Computed values

Ir(111) with adsorbed cyclo-C(CF3)CHC(CF3)OSiHO was studied in rev-vdW-DF2, where its d_Si–H of the adsorbed species equals 1.48 Å.
SiH3Cl on Si-terminated hexagonal MoSi2(10-11) was studied in rev-vdW-DF2, where its d_Si–H of the adsorbed species equals 1.49 Å and its d_Si–Cl of the adsorbed species equals 2.08 Å.
Within rev-vdW-DF2, SiHOCH(CH2N(CH3)2)(CH3) adsorbed on Ni/Si-terminated NiSi(010) (axes b < a < c) is found to have a d_Si–H of the adsorbed species of 1.50 Å.
Within rev-vdW-DF2, SiH4 adsorbed on Si-terminated CoSi2(111) precovered with 16.1 Si per nm² (1.12 nm² cell) is found to have a d_Si–H of the adsorbed species of 1.49 Å.
Within rev-vdW-DF2, SiH2OC(CH3)(CHC(CH3)(O)) on NiSi2(111) terminated by silicon is found to have a d_Si–H of the adsorbed species of 1.49 Å.
Within rev-vdW-DF2, surface-bound SiHOCH3 on silicon-terminated TaSi2(10-12) (remark: the surface itself rearranges) is found to have a d_Si–H of the adsorbed species of 1.63 Å.
Within rev-vdW-DF2, SiHOCH(CH2N(CH3)2)(CH3) on the Ni-terminated δ-Ni2Si(100) surface (b < a < c) is found to have a d_Si–H of the adsorbed species of 1.50 Å.
SiHN(C(CH3)(NCH3))(CH3) adsorbed on Ru/Si-terminated CsCl-type RuSi(110) was studied in rev-vdW-DF2, where its d_Si–H of the adsorbed species equals 1.51 Å.
SiH3I adsorbed on Si-terminated C54 TiSi2(111) with 15.4 × 10¹⁴ atoms/cm² of predeposited Si (supercell area of 1.36 nm²) was studied in rev-vdW-DF2 (remark: the layer is metastable), where its d_Si–H of the adsorbed species equals 1.49 Å and its d_Si–I of the adsorbed species equals 2.47 Å.